{"formula": "Cu2NiSn4", "sg": "R-3m, #166", "xc": "r2SCAN+rVV10", "density of states within about 0.4 eV of the Fermi level [states/eV per atom]": 0.383}
{"formula": "AgPd2Zn", "sg": "P4/mmm, #123", "xc": "optB86b-vdW", "density of states within about 0.4 eV of the Fermi level [states/eV per atom]": 0.252}
{"formula": "Al5SnSr5", "sg": "P-6m2, #187", "case": "Pb_Al defect (3-fold site), sublattice concentration 1/20", "xc": "rev-vdW-DF2", "density of states within about 0.4 eV of the Fermi level [states/eV per atom]": 0.387}
{"formula": "AuLa4Pt3", "sg": "Pm-3m, #221", "xc": "TASK", "density of states within about 0.4 eV of the Fermi level [states/eV per atom]": 0.437}
{"formula": "C4Hf3Ti2W3", "sg": "P3m1, #156", "xc": "r²SCAN", "density of states within about 0.4 eV of the Fermi level [states/eV per atom]": 0.720}
{"formula": "Al9MgSc2", "sg": "P4/mmm, #123", "case": "neutral Al_Mg defect, 48 atoms/cell", "xc": "BEEF-vdW", "density of states within about 0.4 eV of the Fermi level [states/eV per atom]": 0.391}
{"formula": "AlCV2 MAX phase", "sg": "P6_3/mmc, #194", "xc": "r²SCAN", "density of states within about 0.4 eV of the Fermi level [states/eV per atom]": 0.539}
{"formula": "AlBa2PPt6", "sg": "R-3m, #166", "case": "neutral Ba_i defect, 30 atoms/cell", "xc": "r²SCAN", "density of states within about 0.4 eV of the Fermi level [states/eV per atom]": 0.305}
{"formula": "HfMnZn5Zr5", "sg": "Imm2, #44", "xc": "r²SCAN", "density of states within about 0.4 eV of the Fermi level [states/eV per atom]": 0.509, "energy of mixing from Zr6MnZn5 and Hf6MnZn5 in the Immm structure [meV/atom]": -1.899}
{"formula": "NbSc2Zn", "sg": "P4/mmm, #123", "xc": "r2SCAN+SOC", "density of states within about 0.4 eV of the Fermi level [states/eV per atom]": 0.836}
{"formula": "AgIn3Ni2", "sg": "Cmmm, #65", "case": "Zn_Ag defect, sublattice concentration 1/6", "xc": "r2SCAN+rVV10", "density of states within about 0.4 eV of the Fermi level [states/eV per atom]": 0.425}
{"formula": "AlRhU", "sg": "P-62m, #189", "case": "Ru_Rh defect (next to 6 Al and 3 U), with 16.7% ruthenium", "xc": "r²SCAN", "density of states within about 0.4 eV of the Fermi level [states/eV per atom]": 1.076, "spin polarisation near the Fermi level [%]": 40.67, "net spin moment of the cell [μB]": 12.86, "largest spin moment on one atom [μB]": 2.105}
{"formula": "PdPt2Sb2", "sg": "R-3m", "xc": "optB88-vdW", "density of states within about 0.4 eV of the Fermi level [states/eV per atom]": 0.393}
{"formula": "C4Ge3Si5Sn2", "sg": "Cm, #8", "case": "P_Ge defect (next to 4 Si), with 11.1% phosphorus", "xc": "GGA-PBEsol", "density of states within about 0.4 eV of the Fermi level [states/eV per atom]": 0.195}
{"formula": "TiMoC", "sg": "R3m", "case": "Cr substituting for Mo (site 2 of 2), 1 in 8", "xc": "MS-PBEl", "density of states within about 0.4 eV of the Fermi level [states/eV per atom]": 0.721}
{"formula": "BaIr", "sg": "Pnma", "xc": "optB88-vdW", "density of states within about 0.4 eV of the Fermi level [states/eV per atom]": 0.578}
{"formula": "Ba4Pd2Pt", "sg": "I-42d, #122", "case": "neutral Pd_Pt defect, 28 atoms/cell", "xc": "HSE", "density of states within about 0.4 eV of the Fermi level [states/eV per atom]": 0.465}
{"formula": "Ge2Pd3Pt3Si", "sg": "P-6, #174", "xc": "HSE", "density of states within about 0.4 eV of the Fermi level [states/eV per atom]": 0.157, "shear modulus (Hill average) [GPa]": 52.51, "Young's modulus (Hill average) [GPa]": 144.7, "elastic constant C11 [GPa]": 265.2, "elastic constant C12 [GPa]": 179.6, "elastic constant C13 [GPa]": 176.2}
{"formula": "SbSe4Sn2", "sg": "Fdd2, #43", "xc": "GGA-PBEsol", "density of states within about 0.4 eV of the Fermi level [states/eV per atom]": 0.316}
{"formula": "In2Mg5Zn", "sg": "C2/m, #12", "case": "neutral V_In defect, 32 atoms/cell", "xc": "r²SCAN", "density of states within about 0.4 eV of the Fermi level [states/eV per atom]": 0.380}
{"formula": "AlLa2Pd3Zn4", "sg": "P-4m2, #115", "case": "neutral V_Pd defect (5-fold site), 30 atoms/cell", "xc": "vdW-DF3-opt2", "density of states within about 0.4 eV of the Fermi level [states/eV per atom]": 0.565}
{"formula": "Mo7Ni", "sg": "Im-3m, #229", "case": "Pt_Ni defect, sublattice concentration 1/4", "xc": "GGA-PBEsol", "density of states within about 0.4 eV of the Fermi level [states/eV per atom]": 0.921}
{"formula": "Al3Sc2Zn", "sg": "Pmm2, #25", "case": "Li_Zn defect, with 12.5% lithium", "xc": "GGA-PBEsol", "density of states within about 0.4 eV of the Fermi level [states/eV per atom]": 0.514}
{"formula": "IrW", "sg": "Cmmm, #65", "xc": "GGA-PBEsol", "density of states within about 0.4 eV of the Fermi level [states/eV per atom]": 0.720}